We ran r²SCAN+rVV10 on a substrate-free ZrO2 film 5 cation layers thick, cut parallel to the (111) plane of the cubic Fm-3m crystal (at +3% biaxial strain, bare, held to its symmetry) (remark: not checked against measurements; keeps its phase only while its symmetry is held) and found that its cation layer 1–2 spacing (surface layer = 1, avg. of both sides) is 2.784 angstrom and its cation layer 2–3 spacing (surface layer = 1, avg. of both sides) is 2.844 angstrom.